DFT results

LiRu2Mn (R-3m), at 3 GPa by DFT-PBEsol → density of states within about 0.4 eV of the Fermi energy 1.016 states/eV per atom, maximum site-projected spin moment 1.373 μ_B
Co2CuFeLa4Ge8 (Cm), -4.5% biaxial strain in the (001) plane by DFT-r2SCAN → density of states within about 0.4 eV of the Fermi energy 0.484 states/eV per atom, energy relative to the unstrained structure 44.13 meV per atom, average in-plane stress (σ_xx + σ_yy)/2 (tensile > 0) -8.584 GPa
Cu8CoTi7 (Pmm2), +3% uniaxial strain along [001], other dimensions held by DFT-r2SCAN → density of states within about 0.4 eV of the Fermi energy 0.624 states/eV per atom, energy relative to the unstrained structure 6.315 meV per atom, longitudinal stress in uniaxial tension (+) or compression (−) 5.157 GPa
Pb4Sn5Si3 (P3m1) by DFT-PBEsol → density of states within about 0.4 eV of the Fermi energy 0.240 states/eV per atom
Al8Cu3IrRu4 (Amm2) by DFT-PBEsol → density of states within about 0.4 eV of the Fermi energy 0.371 states/eV per atom
TiNb2WCo2 (I4mm), -1.5% biaxial strain in the (001) plane by DFT-r2SCAN → density of states within about 0.4 eV of the Fermi energy 1.043 states/eV per atom, energy relative to the unstrained structure 8.188 meV per atom, average in-plane stress (σ_xx + σ_yy)/2 (tensile > 0) -5.987 GPa
Al10WTi (P312), +0.5% biaxial strain in the (0001) plane by DFT-HSE06 → density of states within about 0.4 eV of the Fermi energy 0.274 states/eV per atom, DOS spin polarization near E_F -37.79 %
Ti4CoCu8Al3 (P4/mmm), at 16 GPa by DFT-PBEsol → density of states within about 0.4 eV of the Fermi energy 0.776 states/eV per atom, DOS spin polarization near E_F -11.35 %, maximum site-projected spin moment 1.115 μ_B
SnMnCd (P4/nmm) by HSEsol (remark: not the ground state) → density of states within about 0.4 eV of the Fermi energy 0.290 states/eV per atom, maximum site-projected spin moment 4.359 μ_B
Ti2WTa3C6 (P-3m1) by r2SCAN+SOC → density of states within about 0.4 eV of the Fermi energy 0.316 states/eV per atom
Zn4FeSc2Ge2 (I4/mmm), spins alternating (101) planes by DFT-r2SCAN → density of states within about 0.4 eV of the Fermi energy 0.372 states/eV per atom, maximum site-projected spin moment 2.568 μ_B, energy relative to the ferromagnetically initialized state 80.92 meV per Fe atom
PuRu2Si2 (Fmmm), +3.6% biaxial strain in the (001) plane by PBEsol+SOC (remark: not the ground state) → density of states within about 0.4 eV of the Fermi energy 1.463 states/eV per atom, maximum site-projected spin moment 4.435 μ_B, maximum absolute local orbital moment 2.815 μ_B
NbTiC (P3m1), P3m1 order with 25% unlike pairs by DFT-HSE06 → density of states within about 0.4 eV of the Fermi energy 0.545 states/eV per atom
W3SnSe5Te3 (P3m1) by DFT (LDA) → density of states within about 0.4 eV of the Fermi energy 0.443 states/eV per atom
GaIn2As3 (C2/m), at 4 GPa by r2SCAN-L → density of states within about 0.4 eV of the Fermi energy 0.276 states/eV per atom
W3Ta5N6 (C2/m) by DFT-r2SCAN → density of states within about 0.4 eV of the Fermi energy 0.377 states/eV per atom
IrGa4Al (I4/mcm), -1.2% biaxial strain in the (001) plane by DFT (LDA) (remark: doubtful: the result may owe much to the strain of another method's geometry) → density of states within about 0.4 eV of the Fermi energy 0.371 states/eV per atom
CrVB2 (C2/m) by DFT-PBEsol → density of states within about 0.4 eV of the Fermi energy 0.560 states/eV per atom
W3NbS7Se (P3m1), -1.5% biaxial strain in the (0001) plane by r2SCAN+D3(BJ) → density of states within about 0.4 eV of the Fermi energy 0.208 states/eV per atom
FeLuSi (Pnma), on the lattice of ScFeSi by DFT-r2SCAN → density of states within about 0.4 eV of the Fermi energy 0.878 states/eV per atom
In7AlSb8 (Pmm2) by DFT-r2SCAN (remark: doubtful) → density of states within about 0.4 eV of the Fermi energy 0.402 states/eV per atom
Bi2FeCoO8 (Cmmm) by LAK → density of states within about 0.4 eV of the Fermi energy 0.240 states/eV per atom, DOS spin polarization near E_F -44.49 %, maximum site-projected spin moment 2.726 μ_B
Sn4S4SeTe3 (P3m1), +2% biaxial strain in the (0001) plane by rev-vdW-DF2 → density of states within about 0.4 eV of the Fermi energy 0.353 states/eV per atom, energy relative to the unstrained structure 6.186 meV per atom, average in-plane stress (σ_xx + σ_yy)/2 (tensile > 0) 1.757 GPa
Ga8CoLa2 (P4/mmm) by DFT-r2SCAN → density of states within about 0.4 eV of the Fermi energy 0.379 states/eV per atom
VMo3S8 (P-6m2), +1.5% biaxial strain in the (0001) plane, other dimensions held by rev-vdW-DF2 → density of states within about 0.4 eV of the Fermi energy 0.169 states/eV per atom, DOS spin polarization near E_F -20.81 %, maximum site-projected spin moment 0.692 μ_B, energy relative to the unstrained structure 6.123 meV per atom, average in-plane stress (σ_xx + σ_yy)/2 (tensile > 0) 3.774 GPa
TaWS2Te2 (P3m1), -3.6% biaxial strain in the (0001) plane, other dimensions held by OFR2 (remark: doubtful: the average over energy may be far from the value at the Fermi level itself, and can even change the other way) → density of states within about 0.4 eV of the Fermi energy 0.506 states/eV per atom
B3Al3As2Sb4 (P3m1) by DFT-PBEsol → density of states within about 0.4 eV of the Fermi energy 0.224 states/eV per atom, modulus of rigidity (Hill average) 27.40 GPa, E_VRH 72.44 GPa, C11 86.98 GPa, C12 49.99 GPa, C13 44.08 GPa
FeLiNa2H6 (P-3m1), spins parallel by LDA (VWN) → density of states within about 0.4 eV of the Fermi energy 0.392 states/eV per atom, DOS spin polarization near E_F -99.22 %, maximum site-projected spin moment 1.012 μ_B
CuUKS3 (Cmcm), +1.5% uniaxial strain along [001] by DFT-r2SCAN → density of states within about 0.4 eV of the Fermi energy 0.315 states/eV per atom, DOS spin polarization near E_F 99.98 %, maximum site-projected spin moment 2.080 μ_B
WMo15 (Pm-3m) by DFT-PBEsol → density of states within about 0.4 eV of the Fermi energy 0.642 states/eV per atom
Ni5Pt2Fe7 (P4/mmm) by AM05 → density of states within about 0.4 eV of the Fermi energy 0.823 states/eV per atom, DOS spin polarization near E_F -43.54 %, maximum site-projected spin moment 2.634 μ_B
PbTa3 (I-42m), -3% biaxial strain in the (110) plane by r2SCAN+rVV10 → density of states within about 0.4 eV of the Fermi energy 0.654 states/eV per atom